Task: estimate the optB88-vdW result for MoTaS3Te (Pm, #6).
Answer: DOS within ~0.4 eV of EF 0.359 states/eV per atom

Task: estimate the DFT-PBEsol result for Tl5F3Br2 (C2/m).
Answer: cell length a 14.82 angstrom, cell parameter along the b axis 4.281 angstrom, unit-cell parameter c 9.860 angstrom, density 7.369 g/cm³, average nearest-neighbor distance ⟨dNN⟩ 2.679 angstrom and β (conventional cell) 116.8 degrees

Q: What does AM05 give for the (11-20) surface of TaAlN2 (P3m1) (9.3 Å film)?
A: The DOS within ~0.2 eV of EF is 0.149 states/eV per atom.

Q: What does r2SCAN+SOC give for a (010)-oriented surface of MoWZrN2 (Cc, #9) (7.8 Å film) (remark: doubtful: it includes the strain energy of another functional's geometry)?
A: The surface energy σ is 2.47 J/m2.

Q: What does DFT-PBEsol give for Ta replacing Ga (Ta_Ga) in Heusler GaCo2Fe (1 in 8)?
A: The DOS within ~0.4 eV of EF is 0.613 states/eV per atom, the spin polarization near the Fermi level is -30.34 %, the net spin magnetic moment per cell is 41.15 Bohr magnetons and the highest spin moment of any atom is 2.844 Bohr magnetons.

Task: estimate the MACE-MPA-0 (machine-learned potential) result for BiHfSr2O6 (P21/c, #14) (remark: without LO-TO splitting).
Answer: highest Γ-point phonon frequency 677 1/cm

Task: estimate the PET-MAD-S 1.6 (machine-learned potential) result for a neutral In-on-Mg antisite (In_Mg) (site 5 of 5) in ordered Mg3In0.75Ga0.25 (P4/mmm, #123) (32-atom cell, from the pure elements).
Answer: formation energy E_f -0.12 eV

Task: estimate the DFT-HSE06 result for ZnAuLaCa (F-43m, #216).
Answer: DOS within ~0.4 eV of EF 0.570 states/eV per atom

Q: What does DFT-r2SCAN give for Ga replacing Al (Ga_Al) in AlInSc4N6 (P2/m, #10) (1 in 4)?
A: The substitution energy E_sub is 2.08 eV.

Task: estimate the r2SCAN+SOC result for a (11-20)-oriented surface of AuPd2Ba (R-3m, #166) (9.2 Å film).
Answer: DOS within ~0.2 eV of EF 0.359 states/eV per atom

Q: What does DFT-r2SCAN give for a (110)-oriented surface of ZnRu2V (Fm-3m, #225) (8.4 Å film)?
A: The work function φ is 4.77 eV.

Q: What does r2SCAN+D3(BJ) give for Ir substituting for Ta in Ta2O5 (Cmmm) (1 in 8)?
A: The computed max. energy gap near EF is 1.171 eV and the computed HOMO-LUMO gap is 0.496 eV.
In the lab, undoped Ta2O5 (phase not stated) shows a band gap of 4.0 eV (approximate).